Q: What does r2SCAN+SOC give for Al₂Ga₃Hf₃ (Pmmm)?
A: The DOS within ~0.2 eV of EF is 0.432 states/eV per atom.

Task: estimate the WC result for Cu₂Rh₄HfSi (P4/mmm).
Answer: DOS within ~0.2 eV of EF 0.571 states/eV per atom

Task: estimate the r2SCAN+rVV10 result for SnGeSeTe (Pm) (-1.5% (001) biaxial strain).
Answer: longest Ge bond length in the first coordination shell 2.746 Å and perpendicular strain ε⊥ along the (001) normal 0.612 %

Q: What does GGA-PBEsol give for Cu₇AgO₄ (C2/m)?
A: The formation energy is -0.4 eV/atom.

Q: What does HSE give for InPd₃Ag₃Sb (Imm2) (-1.2% (010) biaxial strain)?
A: The V/N is 17 Å³ per atom.

Q: What does LDA give for rhombohedral yttrium oxide chloride?
A: The conduction-band effective mass is 1.29 m_e.

Task: estimate the HSE result for Pd₃Ge (Fm3̄m) (remark: doubtful: it includes the strain energy of another functional's geometry).
Answer: formation energy -0.5 eV/atom

Q: What does GGA-PBEsol give for CuAg (R3̄m)?
A: The V/N is 14 Å³ per atom.

Q: What does r2SCAN+rVV10 give for ZrSn2S6 (P-31m)?
A: The crystallographic density Dx is 4.113 g/cm3, the average distance from each atom to its closest neighbor is 2.572 Å, the lattice constant a is 6.372 Å, the cell parameter along the c axis is 5.982 Å and the Zr-site bond length averaged over the 6 nearest neighbours is 2.595 Å.

Q: What does LDA give for Pb3Zn2Te5 (R-3m)?
A: The DOS within ~0.2 eV of EF is 0.079 states/eV per atom.

Q: What does MACE-MPA-0 (machine-learned potential) give for CoRu₃TaTi₃ (P4mm)?
A: The bulk modulus K is 212 GPa.

Q: What does HISS+SOC give for La2SnO2 (I4/mmm)?
A: The V/N is 24 Å³ per atom.

Q: What does MACE-MPA-0 (machine-learned potential) give for BiIn₂CuSe₂ (I4̄m2)?
A: The shear modulus (VRH average) is 14.61 GPa, the Young's modulus (Voigt–Reuss–Hill average) is 39.58 GPa, the elastic tensor component C11 is 67.02 GPa, the elastic tensor component C12 is 31.81 GPa, the elastic tensor component C13 is 39.49 GPa and the elastic tensor component C33 is 54.16 GPa.

Q: What does r²SCAN give for SnNiAu (P6̄2m) (-0.8% (112̄0) biaxial strain)?
A: The theoretical electronic band gap is 0.0 eV.

Task: estimate the r²SCAN result for CuGdMg₂ (I4/mmm).
Answer: bulk modulus K 50 GPa

Task: estimate the r2SCAN+rVV10 result for CuNi₆Ti₅ (Immm).
Answer: V/N 13 Å³ per atom